First-principles data

Task: estimate the DFT-r2SCAN result for Y2SiO4(CO3) (space group P-1, No. 2).
Answer: root-mean-square displacement of carbon atoms along a at 298 K 0.070 angstrom, rms vibrational amplitude of C in the b direction at 298 K 0.070 angstrom, √⟨u_c²⟩ of C at 298 K 0.072 angstrom, root-mean-square displacement of oxygen atoms along a at 298 K 0.080 angstrom, rms vibrational amplitude of O in the b direction at 298 K 0.085 angstrom and √⟨u_c²⟩ of O at 298 K 0.086 angstrom

Q: What does r²SCAN+U give for yttrium manganese gallium oxide (YMnGaO5) (space group Pbam, No. 55) (at a temperature of 300 K)?
A: The median heat-carrier MFP is 79 nm, the median heat-carrier speed is 3.8 km/s and the median lifetime of heat-carrying phonons is 15 ps.

Task: estimate the DFT-r2SCAN result for LaZnPO (space group R-3m, No. 166) (at a temperature of 300 K).
Answer: κ_lat (a axis) 10 W/m·K, lattice thermal conductivity along the b axis 10 W/m·K and lattice part of the thermal conductivity along c 6.1 W/m·K

Task: estimate the r²SCAN + SOC result for electrons in 2H-WTe2 (space group P63/mmc) (remark: The undoped crystal's own electrons and holes change the coefficient by 10 μV/K or more up to 10¹⁹ per cm³ at 900 K, and the second set's often at heavier doping and lower temperature too. Those values hang on the gap, and on giving electrons and holes the same relaxation time. r2SCAN usually makes a gap too narrow. HSE06 gives these bands a gap of 0.98 eV).
Answer: (PF/τ)_max (300 K) 27 ×10¹⁰ W/(m K² s), (PF/τ)_max (600 K) 62 ×10¹⁰ W/(m K² s) and (PF/τ)_max (900 K) 84 ×10¹⁰ W/(m K² s)